Ga–N hydrolysis (cluster: Ga(OH)$_{2}$(H$_{2}$O)-NHGa(OH)$_{2}$(H$_{2}$O), model for: GaN, reagent and solvent: water), model with 3 extra explicit waters, bond hydrolysis in pure water; B3LYP-D4/C-PCM (remark: this method missed its lab check; the metal has fewer neighbors than in many solids, so may react far more easily than its film; the metal may hold too few waters; ωB97M-V's barriers on metals are below measured ones; forms with a further bridge, which can be much lower, were left out); Gibbs energy rise at 25 °C (between the two points that set ωB97M-V's barrier): 72.7 kJ/mol
the aqueous cleavage of the Si-O bond of Si(OSiH3)(OH)2-OSiH3 (a cluster model of SiO2) by HF, 6 further explicit waters, etchant at 1 mol/L, associative path; B3LYP-D4/C-PCM (remark: this method missed its lab check); Gibbs energy rise at 25 °C (between the two points that set ωB97M-V's barrier): 62.0 kJ/mol
the aqueous cleavage of the Si-O bond of Si(OSiH3)3-OH (a cluster model of SiO2) by H2SO4, 3 further explicit waters, etchant at 1 mol/L, its parts already together, associative path; B3LYP-D4/C-PCM (remark: this method missed its lab check); Gibbs energy rise at 25 °C (between the two points that set ωB97M-V's barrier): 69.6 kJ/mol
acid-hydrolytic rupture of the Si–N linkage of Si(NH$_{2}$)$_{2}$(OH)-NHSiH$_{3}$ (a molecular model of silicon nitride) by H$_{3}$O⁺ in aqueous media, no further explicit waters, etchant at 1 mol/L, associative path; B3LYP-D4/C-PCM (remark: this method missed its lab check; probably overstates the barrier, as another protonated group would leave first; with so few waters the separated reactants lie too high, so the etchant seems too reactive; ωB97M-V's Si-N barriers are far below those from measured etch rates); Gibbs energy rise at 25 °C (between the two points that set ωB97M-V's barrier): 118.3 kJ/mol
Si–C bond cleavage by aqueous NH$_{2}$O⁻ in the low-k organosilicate cluster model SiF$_{3}$-CH$_{3}$, 3 additional explicit H₂O, etchant at 1 mol L⁻¹, associative reaction path; B3LYP-D4/C-PCM (remark: this method missed its lab check); Gibbs energy rise at 25 °C (between the two points that set ωB97M-V's barrier): 137.7 kJ/mol
the aqueous cleavage of the Si-C bond of Si(OSiH3)(OH)2-CH3 (a cluster model of a low-k organosilicate) by F⁻, 3 further explicit waters, etchant at 1 mol/L, associative path; B3LYP-D4/C-PCM (remark: this method missed its lab check); Gibbs energy rise at 25 °C (between the two points that set ωB97M-V's barrier): 191.6 kJ/mol
aqueous-phase Ge–H bond breaking by the HF$_{2}$⁻ ion in Ge(GeH$_{3}$)F$_{2}$-H (a molecular model of germanium), 3 additional explicit H₂O, etchant at 1 mol L⁻¹, associative reaction path; B3LYP-D4/C-PCM (remark: this method missed its lab check; ωB97M-V's barriers for Ge and SiGe are far above those from measured etch rates); Gibbs energy rise at 25 °C (between the two points that set ωB97M-V's barrier): 123.1 kJ/mol
the aqueous cleavage of the Si-O bond of Si(OH)3-OH by NH3, 3 further explicit waters, etchant at 1 mol/L, associative path; B3LYP-D4/C-PCM (remark: this method missed its lab check); Gibbs energy rise at 25 °C (between the two points that set ωB97M-V's barrier): 106.1 kJ/mol
aqueous cleavage of the Hf-O bond of Hf(OH)3-OZr(OH)3 (a cluster model of doped or mixed HfO2) by HCl, 1 M pre-complexed etchant, +3 explicit H2O, new metal-ligand bond forms first; B3LYP-D4/C-PCM (remark: this method missed its lab check; the metal has fewer neighbors than in many solids, so may react far more easily than its film; the metal may hold too few waters; ωB97M-V's barriers on metals are below measured ones; forms with a further bridge, which can be much lower, were left out); Gibbs energy rise at 25 °C (between the two points that set ωB97M-V's barrier): 59.2 kJ/mol
the aqueous cleavage of the Si-O bond of Si(OSiH3)F2-OSiH3 (a cluster model of SiO2) by H2F3⁻, 3 further explicit waters, etchant at 1 mol/L, associative path; B3LYP-D4/C-PCM (remark: this method missed its lab check); Gibbs energy rise at 25 °C (between the two points that set ωB97M-V's barrier): 44.4 kJ/mol
the aqueous cleavage of the Si-O bond of SiF3-OSi(OSiH3)3 (a cluster model of SiO2) by HF, 3 further explicit waters, etchant at 1 mol/L, associative path; B3LYP-D4/C-PCM (remark: this method missed its lab check); Gibbs energy rise at 25 °C (between the two points that set ωB97M-V's barrier): 41.4 kJ/mol
aqueous cleavage of the Si-Si bond of SiH(OH)-SiH2 in the ring SiH(OH)(SiH2)3 (a cluster model of amorphous silicon) by F⁻, 3 additional explicit H₂O, etchant at 1 mol L⁻¹, associative reaction path; B3LYP-D4/C-PCM (remark: this method missed its lab check); Gibbs energy rise at 25 °C (between the two points that set ωB97M-V's barrier): 51.3 kJ/mol